DFT results

| Compound | System | Theory | Remark | Log10 of the rate constant of the reaction from the adsorbed state in s⁻¹ (250 °C) |
|---|---|---|---|---|
| methylated amorphous SiO2 as a model for SiOCH, with 2.8 Si–CH3 nm⁻² and 1.4 OH nm⁻² | reaction AlH3(NMe3) → AlH3* + NMe3 (AlH3(NMe3) = trihydrido(trimethylamine)aluminium), at a gas pressure of 10 Pa, in a 1.45 nm² simulation cell | transition-state theory on optB88-vdW//r2SCAN+rVV10 | r2SCAN+rVV10 missed its lab check on sticking probabilities; one patch of a glass that a learned potential made; the saddle may be that of another motion; the slab may have a lower form; with estimated vibrations | 3.5 |
| β-Si3N4(0001) with 6.0 OH and 6.0 NH per nm² | reaction BuSH → SBu* + H* (by S-H scission, opening one of the surface's Si-N bonds; BuSH = butanethiol), 1.50 nm² cell, gas at 10 Pa | transition-state theory on rev-vdW-DF2//r2SCAN+rVV10 | this method missed its lab check on sticking probabilities; a higher saddle may lie on the way; a lower path may exist; the slab has a lower form; with estimated vibrations | -10.9 |